Computed values

Cs$_2$Cu$_2$HfSe$_4$ (space group C222) was studied in r2SCAN+rVV10, where its enthalpy of formation equals -1.16 eV/atom.

Mg$_2$In$_3$Sn$_3$ (space group Pmmm) was studied in DFT (r2SCAN), where its density of states at the Fermi energy equals 0.41 per eV per atom.

Within r2SCAN+rVV10, C$_{22}$H$_{36}$N$_6$NiO$_2$S$_4$ (space group P-1) is found to have an effective mass of electrons of 12.00 m0.

Within DFT (r2SCAN), AuAsO$_4$ (space group C2/c) is found to have an electron DOS effective mass of 5.2 m0, an effective density of states at the conduction band edge at room temperature of 3e+20 cm⁻³, an energy offset of the second conduction band from the first of 0.00 eV, a valence-band hole effective mass of 2.7 m0, a m$_{dh}$* of 3.5 m0 and an effective valence band density of states (300 K) of 1.6e+20 cm⁻³.

Lu$_2$FeB$_6$ (space group Pbam) was studied in DFT (r2SCAN), where its ⟨q$_{Bader}$⟩(Lu) equals 1.69 e, its ⟨q$_{Bader}$⟩(Fe) equals 0.36 e and its ⟨q$_{Bader}$⟩(B) equals -0.62 e.

Sc8CO3S3 (space group R-3m) was studied in DFT (r2SCAN), where its NN Sc–O separation equals 2.25 Å, its NN Sc–C separation equals 2.27 Å and its NN Sc–S separation equals 2.54 Å.

Hg$_3$VO$_2$F$_6$ (space group C2/m) was studied in r2SCAN+U+rVV10, where its effective electron mass at 3° to the a direction equals 0.38 m0, its electron effective mass along the b axis equals 0.44 m0 and its m$_e$* (3° from c*) equals 0.99 m0.

LaZrRh2 (space group P4/mmm) was studied in DFT (r2SCAN), where its enthalpy of formation equals -0.74 eV/atom.

Within r2SCAN+rVV10, Th$_5$GeSe$_4$ (space group Immm) is found to have an occupation n_4p per Ge atom of 2.9, an occupied Ge 4p band center relative to the Fermi level of -2.24 eV, an occupation n_4p per Se atom of 4.2 and an occupied Se 4p band center relative to the Fermi level of -5.06 eV.

TiPdAg (space group P4/nmm) was studied in DFT (r2SCAN), where its imaginary part of the interband dielectric function at 3 eV equals 7.9 and its imaginary part of the interband dielectric function at 5 eV equals 6.6.

C$_6$H$_{18}$SSi$_2$ (space group C2/c) was studied in r2SCAN+rVV10, where its band-gap shift per unit pressure equals 379 meV/GPa, its calculated band gap volume deformation potential equals -2.58 eV, its calculated hydrostatic deformation potential of the lowest direct gap (dE/d ln V) equals -2.58 eV and its hydrostatic bulk modulus equals 6.8 GPa.

Within DFT (r2SCAN), LaPt$_2$GeSi (space group P4/nmm) is found to have an imaginary part of the interband dielectric function at 0.5 eV of 53, an imaginary part of the interband dielectric function at 0.75 eV of 41, an imaginary part of the interband dielectric function at 1 eV of 33, an imaginary part of the interband dielectric function at 1.25 eV of 27, an imaginary part of the interband dielectric function at 1.5 eV of 19 and an imaginary part of the interband dielectric function at 2 eV of 12.